An ultrathin sheet of W<sub>3</sub>S<sub>4</sub>Se<sub>2</sub> was studied in r²SCAN, where its electron effective mass m* equals 0.31 m0.